ordered AgGaS1.5Se0.5 (C2) / HSE06 hybrid DFT / lattice constant a 12.06 angstrom / lattice parameter b 5.788 angstrom / unit-cell parameter c 5.880 angstrom / crystallographic density D_x 4.881 g/cm³ / mean nearest-neighbour distance 2.375 angstrom / conventional unit cell angle β 118.4 degrees
MgSbSe2I (C2/m), +1.6% uniaxial strain along [100] / r2SCAN meta-GGA / lattice constant a 13.76 angstrom / lattice parameter b 4.043 angstrom / unit-cell parameter c 10.33 angstrom / crystallographic density D_x 4.983 g/cm³ / mean nearest-neighbour distance 2.700 angstrom / shortest I–neighbor distance in the first coordination shell 2.847 angstrom